Computed values

| Crystal | Space group | Case | Method | Computed band gap [eV] |
|---|---|---|---|---|
| Ta2WB6 (tantalum tungsten boride) | R-3m | - | AM05 | 0.00 |
| Ag2BaSrSb2 (silver barium strontium antimonide) | P-4m2 | constrained to the Na2BaSrSb2 lattice | r²SCAN | 0.50 |